{"formula": "a-SiO₂ (4.1 OH/nm²)", "case": "tetraisopropoxohafnium adsorbed on a full inhibitor layer of acetic acid (bound by AcOH + OH* → C2H3O2* + H2O; 3.4 per nm²), less one molecule per cell,, supercell area of 1.45 nm²", "xc": "transition-state theory on r2SCAN+rVV10", "remark": "not checked against measurements; one patch of a glass that a learned potential made; the slab has a lower form; with estimated vibrations", "activation energy for molecular desorption from the Arrhenius equation at 250 °C [eV]": 1.71, "log10 of the pre-exponential factor for molecular desorption in s⁻¹ at 250 °C": 21.7, "log10 k_des (k_des in s⁻¹) for desorption of the intact molecule at 150 °C": 1.3, "log10 k_des (k_des in s⁻¹) for desorption of the intact molecule at 250 °C": 5.2, "log10 k_des (k_des in s⁻¹) for desorption of the intact molecule at 350 °C": 7.8}
{"formula": "amorphous Si₃N₄, surface groups: 4.3 NH₂/nm² + 4.3 NH/nm²", "case": "HfI4 adsorbed on a full inhibitor layer of acetylacetone (enol) (bound by Hacac + NH2* → C5H7O2* + NH3; 3.4 per nm²), less one molecule per cell,, supercell area of 1.16 nm²", "xc": "transition-state theory on ωB97M-V//r2SCAN+rVV10", "remark": "not checked against measurements; one patch of a glass that a learned potential made; the slab has a lower form; with estimated vibrations", "activation energy for molecular desorption from the Arrhenius equation at 250 °C [eV]": 1.69, "log10 k_des (k_des in s⁻¹) for desorption of the intact molecule at 150 °C": -2.0, "log10 k_des (k_des in s⁻¹) for desorption of the intact molecule at 250 °C": 1.9, "log10 k_des (k_des in s⁻¹) for desorption of the intact molecule at 350 °C": 4.5}